Calculated properties

formula & symmetry & system & method & Cr magnetic moment [μ_B] \\
\hline
TiSi2 & Cmcm & Cr on Ti's site & PBEsol on r2SCAN geometries & 0.98 \\